DFT results

crystal  space group  system  method  remark  result
FeCo3Ni2  P3m1  (11-20) surface, 3.7 Å film  r2SCAN meta-GGA  -  surface energy 2.47 J/m2
NbW2Ge2Si4  Fmm2, #42  Hf at the Nb position (Hf_Nb), substitution level 1/4  DFT (PBEsol)  doubtful  substitution energy 0.20 eV
PdNi2Zn3  P4/mmm, #123  -  r2SCAN meta-GGA  -  volume 12.4 Å³/atom
La3B2N4  Immm  F substituting for N, 1 in 16  HSE06 hybrid DFT  -  substitution energy -1.96 eV
Ba3SrCa4Sn4  Pm  -  PET-MAD-S 1.6 (machine-learned potential)  -  transverse speed of sound in a polycrystal 2.045 km/s; elastic Debye temperature 202.5 K
delafossite AgAlO2  R-3m, #166  Te at the Ag position (Te_Ag), 14.3% Te substitution  DFT (PBEsol)  -  reflectance at 589 nm 20.86 %; refractive index at 589 nm 2.644; extinction coefficient at 589 nm 0.294; refractive index at 193 nm 1.356; extinction coefficient at 193 nm 0.921
KNaLaNbO5  P4/nmm, #129  Hf at the Nb position (Hf_Nb), substitution level 1/4  optPBE-vdW  -  calculated widest gap near the Fermi level 3.790 eV; calculated gap between filled and empty levels 0.000 eV
SrCuCo2F8  Cmmm, #65  (010) surface, 7.2 Å thick film  HISS  -  ionization energy 8.11 eV
Pt3Cu4Al  R3m, #160  -  DFT (PBEsol)  -  elastic constant C33 309.3 GPa; elastic constant C44 50.74 GPa; Poisson's ratio (Hill average) 0.342; longitudinal speed of sound in a polycrystal 4.622 km/s; transverse speed of sound in a polycrystal 2.265 km/s; elastic Debye temperature 319.4 K
Ca2MnI6  -  neutral Mn vacancy (V_Mn) in a sheet, 36 atoms per supercell  r2SCAN+rVV10  doubtful: the moment doesn't fit the electron count, so bands are partly filled on this k-mesh  net spin moment of the cell 14.63 μB; largest spin moment on one atom 4.481 μB
Pt8In  I4/mmm  -  HSE06 hybrid DFT  doubtful: it includes the strain energy of another functional's geometry  formation energy -0.24 eV/atom
SrIn4Ga3  P4/mmm, #123  neutral H in an interstitial position (H_i), 32 atoms per supercell  r2SCAN meta-GGA  -  density of states within about 0.4 eV of the Fermi level 0.316 states/eV per atom